Simulation summary

## Pd<sub>4</sub>Ni<sub>2</sub>Pt<sub>3</sub> (Fmm2)
EAM (force field) results
average volume per atom: 13.9 Å³ per atom

## Co3RuNi4Si4 (Pm)
r2SCAN results
enthalpy of formation: -0.44 eV/atom

## Pb2CdI6 (P-31m), sheet, 2 layers
HSE12 results
EA: 3.41 eV

## WRu12 (Im-3), (001) surface, 3.6 Å film
HISS results
vacuum work function: 4.74 eV

## Hf<sub>2</sub>ZrNbS<sub>8</sub> (Pm), neutral S vacancy (V<sub>S</sub>) (site 1 of 8), 24-atom cell
rVV10 results
density of states within about 0.4 eV of the Fermi energy: 0.387 states/eV per atom

## K<sub>2</sub>TlCl<sub>3</sub> (001) (Immm), 20.0 Å film
r2SCAN results
EA: 0.95 eV

## TbCu4In (F-43m), Y substituting for Tb, 1 in 4
EV93 results
density of states within about 0.4 eV of the Fermi energy: 0.628 states/eV per atom
spin polarization near the Fermi level: -68.29 %
total spin magnetic moment of the cell: 17.97 μB
largest atomic spin magnetic moment: 5.743 μB

## Zr<sub>2</sub>AuAl<sub>2</sub> (100) (P4/mbm), 19.7 Å film
HSE06 results
calculated energy gap: 0.00 eV

## Zn2SSe (Pm), P substituting for S (site 3 of 3), 1 in 6
HSE06 results
calculated maximum bandgap in the neighbourhood of the Fermi energy: 2.186 eV
calculated energy of the lowest unoccupied state relative to the highest occupied state: 0.000 eV

## HfAgZn (I4mm), neutral Hf vacancy (V<sub>Hf</sub>), 27-atom cell
PBEsol results
average nearest-neighbor outward relaxation at the defect site: -0.027 Å
largest displacement of a host atom: 0.132 Å

## Cd<sub>2</sub>HgSeTe<sub>2</sub> (C2), P substituting for Te (P<sub>Te</sub>), 1 in 8
HSE06 results
calculated maximum bandgap in the neighbourhood of the Fermi energy: 0.752 eV
calculated energy of the lowest unoccupied state relative to the highest occupied state: 0.000 eV

## Hg2As3Br (C2/c), (100) surface, 8.0 Å film
HISS results
calculated energy gap: 2.32 eV

## LaAu<sub>6</sub> (C2/c)
SevenNet-0 (machine-learned potential) results
average volume per atom: 20.7 Å³ per atom

## Sn<sub>2</sub>Ge<sub>3</sub>C (Cm), Al substituting for Ge (Al<sub>Ge</sub>) (next to 1 Ge and 3 Sn), 1 in 18
HSE06 results
density of states within about 0.4 eV of the Fermi energy: 0.065 states/eV per atom

## As<sub>2</sub>OS<sub>2</sub> (P1)
LDA results
calculated energy gap: 0.98 eV

## RuCo2Al (Fm-3m), (110) surface, 8.2 Å film
PET-OMat-S (machine-learned potential) results
surface energy: 1.95 J/m²

## Sr<sub>2</sub>TiO<sub>3</sub>F<sub>2</sub> (100) (P4/nmm), 9.4 Å film
BEEF-vdW results
remark: doubtful: it includes the strain energy of another functional's geometry
surface energy: 0.65 J/m²

## Sr<sub>5</sub>Mg (10-10) (R32), 6.0 Å film
PBEsol results
average nearest-neighbor distance: 3.555 Å
film thickness (nucleus to nucleus): 5.808 Å
shortest interatomic distance: 3.374 Å

## B20 RuSi, Pd substituting for Si (Pd<sub>Si</sub>), 25% Pd
PBEsol+DMFT results
largest screened d-shell local moment in the paramagnetic phase: 0.180 μB
largest unscreened (instantaneous) d-shell local moment: 1.495 μB

## La<sub>4</sub>Ir<sub>4</sub>Zn<sub>3</sub>Pd (P2/m)
PBEsol results
enthalpy of formation: -0.59 eV/atom

## Fe<sub>2</sub>Pt<sub>2</sub>Pd<sub>5</sub> (C2/m)
HISS results
density of states within about 0.2 eV of the Fermi energy: 0.369 states/eV per atom
spin polarization near the Fermi level: -45.75 %
largest atomic spin magnetic moment: 3.772 μB

## InBi2Te4 (R-3m), sheet, 2 layers
HSE06+D3(BJ) results
vacuum work function: 4.75 eV

## NiPo (P63/mmc), (10-10) surface, 7.2 Å film
r2SCAN results
surface energy: 0.47 J/m²

## Si<sub>3</sub>C<sub>2</sub>Ge (Pmn2<sub>1</sub>)
LDA results
calculated energy gap: 0.00 eV

## Sc2C (R-3m), neutral Sc interstitial, 36-atom cell
r2SCAN results
density of states within about 0.4 eV of the Fermi energy: 0.611 states/eV per atom

## ZrPd<sub>2</sub>Si<sub>2</sub> (I4/mmm), neutral N in an interstitial position (N<sub>i</sub>), 25-atom cell
PBEsol results
density of states within about 0.4 eV of the Fermi energy: 0.452 states/eV per atom

## SrAgCrTe3 (P21/m), (010) surface, 4.2 Å film
PBEsol results
net magnetic moment μ: 0.50 μB/atom

## Fe<sub>3</sub>Ga (Pm-3n), Cr substituting for Fe (Cr<sub>Fe</sub>), 1 in 24
r2SCAN results
remark: doubtful
density of states within about 0.4 eV of the Fermi energy: 0.552 states/eV per atom
spin polarization near the Fermi level: -27.99 %
total spin magnetic moment of the cell: 55.38 μB
largest atomic spin magnetic moment: 2.821 μB

## Mg<sub>3</sub>SSe<sub>2</sub> (010) (Immm), 10.7 Å film
HISS results
calculated direct gap E<sub>g</sub>,dir: 3.816 eV

## MgCoF<sub>4</sub> (Cmmm), O substituting for F (O<sub>F</sub>) (next to 1 Co and 2 Mg), under +1% of biaxial strain in the (001) plane ({001} on the underlying tetragonal axes), 12.5% O
HISS results
remark: doubtful
calculated maximum bandgap in the neighbourhood of the Fermi energy: 3.820 eV

## ZrNbSb (Pnma), (100) surface, 7.3 Å film
PBEsol+DMFT results
largest screened d-shell local moment in the paramagnetic phase: 0.461 μB
largest unscreened (instantaneous) d-shell local moment: 1.901 μB
quasiparticle mass renormalisation: 1.188

## CuGeO3 (C2/m), sheet, 2 layers
LDA results
remark: not the ground state; doubtful: the run may have ended in a false, metastable or unconverged electronic or spin state
vacuum work function: 6.60 eV